Fe-Co-Ni compound Fe2Co3Ni3 (space group No. 99) / SevenNet-0 (machine-learned potential) / bulk modulus K 153 GPa
Al3InGa4As8 (space group R3m) / MACE-MPA-0 (machine-learned potential) / bulk modulus K 67 GPa
InGa2AlO6 (indium gallium aluminum oxide) (space group No. 146) / MACE-MPA-0 (machine-learned potential) / bulk modulus K 184 GPa
HgCdSeTe (space group No. 160) / PET-OMat-S (machine-learned potential) / bulk modulus K 37 GPa
MgZnCl4 (magnesium zinc chloride) (space group No. 12) / PBE+D3(BJ) / bulk modulus K 24 GPa
CsRb3Cl2Br2 (space group I4/mmm) / PBE+D3 / bulk modulus K 12 GPa
CsRbGa2S4 (cesium rubidium gallium sulfide) (space group No. 5) / SevenNet-0+D3(BJ) (machine-learned potential) / bulk modulus K 18 GPa
RhAuPb4 (space group I422) / PET-OMAD-S (machine-learned potential) / bulk modulus K 74 GPa
YScNb2O8 (yttrium scandium niobium oxide) (space group No. 3) / MACE-MPA-0 (machine-learned potential) / bulk modulus K 122 GPa
Ga2Al3As2SbP2 (space group Cm) / PET-OMAD-S (machine-learned potential) / bulk modulus K 67 GPa
CdHg3Te4 (cadmium mercury telluride) (space group No. 221) / LDA / bulk modulus K 65 GPa
ZrTi3Co4Sb4 (zirconium titanium cobalt antimonide) (space group No. 215) / PBEsol / bulk modulus K 155 GPa